| Crystal | Symmetry | Case | measured | Method | Remark | CBM effective mass [m₀] |
|---|---|---|---|---|---|---|
| monoclinic Li2TaNbO6 | C2/m | - | - | PBE | doubtful | 3.94 |
| tetragonal K2SnCl6 | - | +1.5% uniaxial deformation along [001] | - | r2SCAN | - | 0.66 |
| ellisite (Tl3AsS3) | R3m | - | - | PBE | - | 0.42 |
| TiO2-II | - | -3% isotropic strain within the (010) plane | unstrained TiO2 (anatase, I41/amd): electron mass 1 m_e (single crystal) | GFN1-xTB (tight binding) | doubtful | 3.83 |